{"formula": "(112̄0) InBP₂ surface", "sg": "R3m", "case": "7.4 Å slab", "xc": "DFT-PBE", "surface energy [J/m²]": 0.08}
{"formula": "(001) NbTa₂C₃ surface", "sg": "Immm", "case": "18.9 Å slab", "xc": "DFT (LDA)", "density of states within about 0.2 eV of the Fermi level [states/eV per atom]": 0.375}
{"formula": "ordered Hf₀.₅Zr₀.₅N", "sg": "P3̄m1", "xc": "rev-vdW-DF2", "density of states within about 0.4 eV of the Fermi level [states/eV per atom]": 0.261}
{"formula": "BiSbTe₃", "sg": "P2/m", "case": "2D slab, 1-layer-thick film", "xc": "PBE+D3(BJ)", "mean electron effective mass [electron masses]": 0.10}
{"formula": "(010) NiZrHfP surface", "sg": "P2₁/m", "case": "7.2 Å slab", "xc": "DFT-PBE", "work function [eV]": 3.64}
{"formula": "sodium tetraselenophosphate", "sg": "P4̄2₁c", "xc": "DFT-PBEsol", "hole mass (harmonic mean over directions) [m_e]": 0.728, "shear modulus (Hill average) [GPa]": 7.79, "Young's modulus (Hill average) [GPa]": 21.01, "elastic constant C11 [GPa]": 40.59, "elastic constant C12 [GPa]": 14.02, "elastic constant C13 [GPa]": 15.33}
{"formula": "ordered CrSe₀.₅Te₀.₅", "sg": "P3̄m1", "case": "neutral point defect Te_Se, periodic cell with 32 atoms", "xc": "DFT-PBE", "mean outward shift of the defect site's first shell of neighbours [Å]": 0.095, "largest shift of a host atom [Å]": 0.104}
{"formula": "tetradymite-type Sb2SeTe2", "sg": "R-3m", "case": "sheet, 1 layer", "xc": "PBE+D3(BJ)", "cleavage energy [J/m²]": 0.46}